Computed values

Within r²SCAN on r²SCAN+rVV10 geometries, a surface Si atom (bonded to Si and 2 Ge, and to C of the adsorbate; 1.5 Å below the adsorbate-free surface's top heavy atom) beside reacted AlEt3 (split into C4H11AlO (with OH from the slab, with no bond to the surface) and C2H5 (on Si)) on Si$_{0.5}$Ge$_{0.5}$(100) surface with OH bound to the Si atom and H to the Ge atom of each dimer, on alternating sides of the row (surface coverage 0.82 nm⁻²) (remark: one random arrangement of the alloy; other products may be lower) is found to have a ground-state Bader charge of Si of 0.92 e and a Si Bader charge (core-hole state, incl. hole charge) of -0.27 e.
Within r²SCAN on r²SCAN+rVV10 geometries, a Si atom (bonded to 4 O) of intact adsorbed Si(OEt)4 on bare, unpassivated NiSi(010) (space group No. 62, Pnma setting, b shortest) (surface coverage 0.44 nm⁻²) (remark: the thin slab distorts; the surface is metastable, as it has a lower form) is found to have a ground-state Bader charge of Si of 3.19 e, a Si Bader charge (core-hole state, incl. hole charge) of 3.34 e and an extra electrons in the adsorbate's Bader volumes with the core hole relative to the ground state (overestimate of charge transfer) of 0.38.